{"compound": "α-cristobalite SiO₂(101) with 4.9 Q³ silanols/nm²", "system": "surface O atom (bonded to Si, and to Hf of the adsorbate; 0.3 Å below the adsorbate-free surface's top heavy atom) beside reacted Hf(OEt)4 (turned into C8H21HfO4 (with H from the slab, on O)), areal coverage of 0.61 per square nanometer", "method": "r²SCAN+rVV10", "remark": "other products may be lower", "bond length O-Si [Å]": 1.58, "bond length O-Hf (to the adsorbate) [Å]": 2.06}